We ran DFT (PBEsol) on the Mg₂Sc₂Pt₃(101̄1) surface (space group #166) (slab thickness = 11.6 Å) and found that its specific surface energy is 1.54 J/m². We ran hybrid DFT (HSE06) on the (10-10) surface of Y3Ni2AuIn3 (space group P-62m) (19.5 Å film) (remark: doubtful: it includes the strain energy of another functional's geometry) and found that its specific surface energy is 1.37 J/m². We ran PET-MAD-S 1.6 (machine-learned potential) on the Y₂RuF₂(100) surface (space group #139) (slab thickness = 12.2 Å) and found that its specific surface energy is 1.18 J/m². We ran r2SCAN+SOC on the (110) surface of Y3Au2Zn (space group P4/mmm) (10.1 Å film) and found that its specific surface energy is 1.08 J/m². We ran HSE12s on the RuAl₈(101) surface (space group #139) (slab thickness = 14.2 Å) (remark: doubtful: it includes the strain energy of another functional's geometry) and found that its specific surface energy is 1.16 J/m². We ran DFT (r2SCAN) on the CaRhAsF(100) surface (space group #129) (slab thickness = 10.0 Å) and found that its specific surface energy is 0.89 J/m². When the LaRuCoB₂(100) surface (space group #119) (slab thickness = 9.4 Å) is calculated with r2SCAN+rVV10, the specific surface energy is 2.50 J/m². We ran PET-OMat-S (machine-learned potential) on the SnSTe(110) surface (space group #74) (slab thickness = 5.5 Å) and found that its specific surface energy is 0.16 J/m². We ran DFT (PBEsol) on the (100) surface of NbVN2 (space group Imm2) (4.3 Å film) and found that its specific surface energy is 3.24 J/m². When the Al₂GaP₂As(010) surface (space group #44) (slab thickness = 5.9 Å) is calculated with DFT (r2SCAN), the specific surface energy is 1.00 J/m². When the Ni₇Zn₃(010) surface (space group #12) (slab thickness = 7.2 Å) is calculated with DFT (PBEsol), the specific surface energy is 2.21 J/m². When the CoAu₂CuSn₄(112̄0) surface (space group #156) (slab thickness = 4.1 Å) is calculated with DFT (r2SCAN), the specific surface energy is 0.82 J/m². When the IrPd₅(112̄0) surface (space group #187) (slab thickness = 4.1 Å) is calculated with PET-MAD-S 1.6 (machine-learned potential), the specific surface energy is 1.96 J/m². We ran DFT (r2SCAN) on the Ir₃Ni(110) surface (space group #47) (slab thickness = 8.7 Å) and found that its specific surface energy is 2.40 J/m². When the (010) surface of Sc2InAl2N5 (space group Imm2) (6.6 Å film) is calculated with MACE-MPA-0 (machine-learned potential), the specific surface energy is 0.88 J/m². When the (11-20) surface of Ba6Pd2Zn (space group P-31m) (7.9 Å film) is calculated with MACE-MPA-0 (machine-learned potential), the specific surface energy is 0.30 J/m². When the AgSn₄Se₅(110) surface (space group #87) (slab thickness = 13.0 Å) is calculated with PET-OMAD-S (machine-learned potential), the specific surface energy is 0.38 J/m². When the CaLa₂Pd₂(100) surface (space group #127) (slab thickness = 11.9 Å) is calculated with WC (remark: doubtful: it includes the strain energy of another functional's geometry), the specific surface energy is 1.14 J/m². When the AgCu₂Zn₃(110) surface (space group #123) (slab thickness = 4.0 Å) is calculated with DFT (PBEsol), the specific surface energy is 1.29 J/m². We ran hybrid DFT (HSE06) on the Ti₄RhAg(110) surface (space group #123) (slab thickness = 8.5 Å) (remark: doubtful: it includes the strain energy of another functional's geometry) and found that its specific surface energy is 2.20 J/m². When the RaCa₂Sb₂(101̄1) surface (space group #164) (slab thickness = 11.9 Å) is calculated with HISS+SOC (remark: doubtful: it includes the strain energy of another functional's geometry), the specific surface energy is 0.39 J/m². When the (110) surface of Fe2Co (space group I4/mmm) (9.9 Å film) is calculated with HSE12s (remark: doubtful: it includes the strain energy of another functional's geometry), the specific surface energy is 2.28 J/m². We ran DFT (PBEsol) on the IrNiSi(110) surface (space group #216) (slab thickness = 15.4 Å) and found that its specific surface energy is 2.32 J/m². When a (112̄0)-oriented surface of silver(I) chloride (AgCl) (space group #160) (slab thickness = 4.2 Å) is calculated with DFT (r2SCAN), the specific surface energy is 0.15 J/m².